DFT results

| crystal | symmetry | functional | remark | average band velocity magnitude at E_F [10⁵ m/s] |
|---|---|---|---|---|
| Mo₃Pd | No. 221 | PBEsol | doubtful | 5.658 |